Computed values

When dimethylbis(methylcyclopentadienyl)hafnium adsorbed on a full inhibitor layer of acetic acid (bound by AcOH + OH* → C2H3O2* + H2O; 3.4 per nm²) on amorphous SiO2 with 4.1 OH per nm² (1.45 nm² cell) is calculated with r2SCAN+rVV10 (remark: one patch of a glass that a learned potential made; the slab has a lower form), the shortest distance from the molecule's H to an inhibitor's O is 2.32 Å, the height of the precursor's Hf above the undisturbed layer's top heavy atom is 1.3 Å and the net Bader charge of the adsorbed molecule is 0.02 e.

We ran r2SCAN+rVV10 on tricarbonyl(trimethylenemethane)ruthenium adsorbed on a full inhibitor layer of butylphosphonic acid (bound by BuPO3H2 + OH* → PC4H10O3* + H2O; 5.4 per nm²), less one molecule per cell, on amorphous Al2O3 film surface with an areal OH density of 7.2/nm² (surface cell area 1.11 nm²) (remark: one patch of a glass that a learned potential made; the reference layer relaxed to a lower form; the slab has a lower form) and found that its shortest distance from the molecule's H to an inhibitor's O is 2.38 Å, its height of the precursor's Ru above the undisturbed layer's top heavy atom is 0.9 Å and its net Bader charge of the adsorbed molecule is 0.00 e.

When tris(acetylacetonato)ruthenium adsorbed on a full inhibitor layer of acetic acid (bound by AcOH + NH2* → C2H3O2* + NH3; 4.3 per nm²) on amorphous Si3N4 with surface densities of 4.3 NH2 and 4.3 NH per nm² (surface cell area 1.16 nm²) is calculated with r2SCAN+rVV10 (remark: crowded by its periodic images; one patch of a glass that a learned potential made; the slab has a lower form), the shortest distance from the molecule's H to an inhibitor's O is 2.35 Å, the height of the precursor's Ru above the undisturbed layer's top heavy atom is 2.8 Å and the net Bader charge of the adsorbed molecule is 0.00 e.

When tetrakis(dimethylamido)hafnium adsorbed on a full inhibitor layer of butylphosphonic acid (bound by BuPO3H2 → PC4H10O3* + H*; 3.8 per nm²), less one molecule per cell, on bare C54-TiSi2(001) (1.57 nm² cell) is calculated with r2SCAN+rVV10 (remark: the slab has a lower form), the shortest distance from the molecule's H to an inhibitor's O is 2.31 Å, the height of the precursor's Hf above the undisturbed layer's top heavy atom is -0.6 Å and the net Bader charge of the adsorbed molecule is 0.02 e.

We ran r2SCAN+rVV10 on (cyclopentadienyl)tris(dimethylamido)hafnium adsorbed on a full inhibitor layer of methanesulfonic acid (bound by MeSO3H → CH3SO3* + ½ H2; 6.1 per nm²) on clean W(110) (surface cell area 1.48 nm²) and found that its shortest distance from the molecule's H to an inhibitor's O is 2.24 Å, its height of the precursor's Hf above the undisturbed layer's top heavy atom is 3.9 Å and its net Bader charge of the adsorbed molecule is 0.01 e.

We ran r2SCAN+rVV10 on bis(ethylcyclopentadienyl)ruthenium adsorbed on a full inhibitor layer of acetylacetone (enol) (bound by Hacac → C5H7O2* + ½ H2; 2.5 per nm²) on bare Ru(0001) (1.57 nm² cell) and found that its shortest distance from the molecule's H to an inhibitor's O is 2.42 Å, its height of the precursor's Ru above the undisturbed layer's top heavy atom is 0.5 Å and its net Bader charge of the adsorbed molecule is -0.01 e.